tetragonal Mo₂RuNi in P4/mmm was studied in rMS-RPBEl, where its density of states within about 0.2 eV of the Fermi energy equals 0.613 states/eV per atom and its Fermi-surface average of v_F equals 5.122 10⁵ m/s.